First-principles data

Within r²SCAN, monoclinic BeLiN (space group P2₁/c, #14) (T = 600 K) is found to have a κ_L along a of 7.4 W/m-K, a lattice thermal conductivity along the b axis of 7.3 W/m-K and a κ_L along c of 13 W/m-K.
tetragonal InMg₂AgSe₄ (space group I4̄2m, #121) (T = 300 K) was studied in r2SCAN+rVV10, where its κ_L along a equals 2.1 W/m-K, its lattice thermal conductivity along the b axis equals 2.1 W/m-K and its κ_L along c equals 1.7 W/m-K.
trirutile nickel antimonate (T = 300 K) was studied in r2SCAN+U, where its lattice contribution to the thermal conductivity equals 30 W/m-K, its isotopically pure lattice thermal conductivity equals 31 W/m-K, its lattice contribution to the thermal conductivity with 100 nm grains equals 15 W/m-K, its lattice contribution to the thermal diffusivity equals 11 mm²/s, its heat capacity at constant volume (C_v) equals 2.69 MJ/(m³ K) and its heat-capacity-weighted anharmonic linewidth (% of frequency) equals 0.77.
monoclinic La₂Br₅ (space group P2₁/m, #11) (T = 600 K) was studied in r2SCAN+rVV10, where its lattice contribution to the thermal conductivity equals 0.76 W/m-K, its isotopically pure lattice thermal conductivity equals 0.76 W/m-K, its lattice contribution to the thermal conductivity with 100 nm grains equals 0.64 W/m-K, its lattice contribution to the thermal diffusivity equals 0.59 mm²/s, its heat capacity at constant volume (C_v) equals 1.29 MJ/(m³ K) and its heat-capacity-weighted anharmonic linewidth (% of frequency) equals 4.5.
Within r2SCAN+U, rhombohedral TaInMn₂O₆ (space group R3, #146) (T = 600 K) is found to have a lattice contribution to the thermal conductivity of 2.8 W/m-K, an isotopically pure lattice thermal conductivity of 2.8 W/m-K, a lattice contribution to the thermal conductivity with 100 nm grains of 2.3 W/m-K, a lattice contribution to the thermal diffusivity of 0.87 mm²/s, a heat capacity at constant volume (C_v) of 3.26 MJ/(m³ K) and a heat-capacity-weighted anharmonic linewidth (% of frequency) of 6.8.
Ba3CrNb2O9 (space group P-3m1) (at 600 K) was studied in r2SCAN+U (remark: metallic, and in good metals electrons carry most of the heat; the lattice part leaves out scattering by electrons, so may be too high), where its κ_L along a equals 4.6 W/m-K, its lattice thermal conductivity along the b axis equals 4.6 W/m-K and its κ_L along c equals 4.7 W/m-K.
orthorhombic Cr₂BaS₄ (space group Pmmn, #59) (T = 300 K) was studied in r²SCAN, where its κ_L along a equals 7.2 W/m-K, its lattice thermal conductivity along the b axis equals 3.1 W/m-K and its κ_L along c equals 7.6 W/m-K.
Within r2SCAN+rVV10, Cs2Ba2US6 (space group C2/m) (at 300 K) is found to have a κ_L along a of 1.4 W/m-K, a lattice thermal conductivity along the b axis of 1.3 W/m-K and a κ_L along c of 1.1 W/m-K.